| Crystal | Space group | Case | Method | Remark | Result |
|---|---|---|---|---|---|
| gas-phase reaction Al(dmap)Cl2 → Al(CH3N(CH2)CH3)Cl2 + CH3CHO | - | dmap: 1-dimethylamino-2-propoxide | ωB97M(2)//PBE0-D3(BJ) | the same calculation in ωB97M-V missed its lab check on main-group barriers; the saddle lies below the separated products | ΔH‡(298 K), single step 266.0 kJ mol⁻¹ |
| gas-phase reaction Li(NEt2) → Li + NEt2 | - | - | a collision-limit estimate on CCSD(T)//PBE0-D3(BJ) | not checked against measurements | log10 k_∞ (s⁻¹), upper bound, 200 °C -11.6; log10 k_∞ (s⁻¹), upper bound, 300 °C -6.7; log10 k_∞ (s⁻¹), upper bound, 400 °C -3.2 |
| amorphous form of InGaZnO₄ | - | H atom (of a hydroxyl; nearest O at 0.972 and 2.23 Å; its O has Zn at 1.99 Å (which has 4 O), Zn at 2.00 Å (4 O), In at 2.32 Å (4 O)) at interstitial H (charge -1; as a hydroxyl; nearest metals Zn at 2.3 Å, Zn at 2.5 Å, Zn at 2.6 Å, In at 2.7 Å and Ga at 3.3 Å) | HSE06 on r²SCAN geometries | such values missed their lab check, which had only other elements; a learned potential made the glass; it may ionize in a larger cell; metals trap two of the electrons, and in HSE06 such forms are almost never as stable as charge +1 | C_Q (e²qQ/h) of ²H 0.287 MHz; electric-field-gradient (EFG) asymmetry η 0.03 |
| stack of α-In2Se3 (fourfold side up), α-In2Se3 (fourfold side down) and α-In2Se3 (fourfold side down) (bottom to top) in AcBbA BcCaB CaAbC stacking | - | sites lettered from the bottom, anions in capitals | rev-vdW-DF2 | not checked against measurements; rough, as the gap is nearly or fully closed | ⟨φ⟩_2 − ⟨φ⟩_1 (layer averages of the electrostatic potential at the atoms, numbered from the lowest layer) 149.7 mV; ⟨φ⟩_3 − ⟨φ⟩_2 (layer averages of the electrostatic potential at the atoms, numbered from the lowest layer) -796.4 mV |
| monoclinic HfO₂ | P2₁/c, #14 | H-Y pair (Hᵢ–Y_Hf), charge 0, atom: O with 1 H at 0.98 Å, 2 Hf at 2.14 to 2.24 Å, 1 Y at 2.27 Å and 1 O at 2.57 Å, 1.0 Å from the defect | PBEsol ΔSCF on r²SCAN geometries | such values missed their lab check | oxygen 1s core-electron binding energy minus its value at the same site in the defect-free lattice 1.95 eV; O 1s core-level binding energy shift relative to the average over O sites in the perfect crystal 1.72 eV |
| a-Si₂N₂O with NH₂, OH and NH surface densities of 1.7, 3.4 and 3.4 nm⁻² | - | reaction N-H* + Ge2H6 → N-GeH3* + GeH4, 1.18 nm² cell, gas at 10 Pa | transition-state theory on optB88-vdW//r²SCAN+rVV10 | not checked against measurements; its edge-sharing tetrahedra may be unusually reactive; one patch of a glass that a learned potential made; the slab has a lower form; with estimated vibrations | log10 k_des (k_des in s⁻¹) for the gaseous product at 250 °C 12.5 |
| TaN | P-6m2 | WC-type structure, in tension along [10-10], other stresses relaxed | r2SCAN | - | ε_trans along [-12-10] at ε_axial = +15% -2.5 %; ε_trans along [-12-10] at ε_axial = +17.5% -2.7 %; ε_trans along [-12-10] at ε_axial = +20% -2.9 %; ε_trans along [-12-10] at ε_axial = +22.5% -3.1 % |
| SiH₂N(CH₃)₂ on Co/Si-terminated CoSi(100) | - | - | r²SCAN+rVV10//rev-vdW-DF2 | the same calculation in rev-vdW-DF2 missed its lab check; the slab's lower magnetic state isn't used | E_f (vs. CH₄(g), NH₃(g), SiH₄(g), H₂(g)) -0.58 eV |
| cyclo[C(CH₃)(Si)CHCHCHCH]* on Si-terminated PtSi(011) (lattice axes b < a < c) | - | - | rev-vdW-DF2 | - | d_min(Si–Pt), adsorbate Si to surface Pt 2.47 angstrom; shortest Si_ads–Si_surf distance 2.63 angstrom; d_min(C–Si), adsorbate C to surface Si 1.96 angstrom; d_max(C-C) within the adsorbate 1.57 angstrom; intramolecular C–Si bond length of the adsorbed species 1.98 angstrom |
| K single atom on defective free-standing 1H-WS₂ monolayer with one missing W atom | - | where it lands, in a periodic sheet of 80 atoms | HSE06+rVV10 on r²SCAN+rVV10 geometries | - | HOMO level, with the atom-side vacuum level as zero -4.71 eV; LUMO energy relative to the vacuum level on the atom's side -4.06 eV |
| GaP | - | P vacancy, charge +1, no free-carrier scattering, 1e20 defects/cm³ | r²SCAN + T-matrix and Boltzmann transport | this method missed its lab check on dopants that give free carriers; the defect's scattering is probably a little low; a lower structure may have been missed; this charge state may not be the stable one; rough, as an atom is too loosely held to be harmonic | κ_ph at T = 200 K 27.4 W m⁻¹ K⁻¹; κ_ph at T = 400 K 18.5 W m⁻¹ K⁻¹; κ_ph at T = 600 K 14.4 W m⁻¹ K⁻¹ |
| Mn-doped polar orthorhombic HfO₂ (Pca2₁) with Mn on 3.12% of cation sites and charge-compensating vacancies on 1.56% of O sites | - | stress-free, one quasi-random Hf31MnO63 cell, single domain, axis 1 the long one and 3 along the polarization as counted from fluorite | PBEsol | not checked against measurements | elastic stiffness C11 374 GPa; elastic stiffness C22 380 GPa; elastic stiffness C33 380 GPa; elastic stiffness C23 127 GPa; elastic stiffness C13 116 GPa; elastic stiffness C12 145 GPa |